AuIn2(111)–single-layer phosphorene interface
functional: r2SCAN+rVV10
unrelaxed work of separation W_sep: 0.589 J m-2
interlayer distance: 2.731 Å
contact work function: 4.234 eV
change in vacuum level upon adsorption of the 2D material: 0.187 eV